| Crystal | Case | Method | Remark | N-H distance at the transition state (a bond that the reaction forms) [Å] | N-H distance at the transition state (a bond that the reaction breaks) [Å] | N-Si distance at the transition state (a bond that the reaction breaks, shorter of two) [Å] | N-Si distance at the transition state (a bond that the reaction breaks, longer of two) [Å] | Lower bound on the transition state's imaginary frequency [cm-1] |
|---|---|---|---|---|---|---|---|---|
| bare (0001) surface of β-Si3N4 | etch step *NH2 + *NH → *N + NH3(g) (NH3 forming from NH2 and a neighbouring NH; once the site has reacted with 3 HBr), in-plane cell area of 1.50 nm² | r2SCAN+rVV10 | the surface is metastable, as it has a lower form | 1.72 | 1.12 | 1.77 | 2.90 | 833 |